Simulation summary

| compound | system | functional | electron affinity [eV] |
|---|---|---|---|
| Hf2ZrSeS5 | sheet | DFT-PBE | 5.32 |